r²SCAN+rVV10 gives the reaction Si-H + HBr → Si-Br + H2 of one molecule with one Si-H bond in hydrogenated amorphous silicon nitride (SiN:H) with 20% H (modelled as Si44N62H26) (at one 1.48 Å bond picked for a low product, with the attacked Si bonded to 1 H and 3 N, and the leaving H to 1 Si, in the product) (remark: the glass is a bond-switching model) an internuclear distance r between the attacked silicon and the bromine of the attacking molecule of 2.25 angstrom.
r²SCAN+rVV10 gives the reaction Si-CH3 + HBr → Si-Br + CH4 of one molecule with one Si-CH3 bond in Si₂₇C₁₈O₄₅H₅₄ supercell representing low-k OSG (SiCOH) with 2 terminal methyls per 3 Si (product state for one representative 1.83 Å Si–C bond, attacked Si initially coordinated by 3 O and 1 C, leaving C by 3 H and 1 Si at 109°, 110° and 113° to that bond) (remark: the glass is a bond-switching model) an internuclear distance r between the attacked silicon and the bromine of the attacking molecule of 2.19 angstrom.